Compound; Symmetry; Theory; Remark; Formation energy [eV/atom]
Sr3GeO; Pnma; r²SCAN; -; -1.60
Rb3Tl2AgO2S; P-4m2; HSE; doubtful: it includes the strain energy of another functional's geometry; -0.65
Y6Ag4AlGa; C2/m; PET-OMAD-S (machine-learned potential); -; -0.41
Zr3SOSe3Te; Cm; rev-vdW-DF2; -; -1.64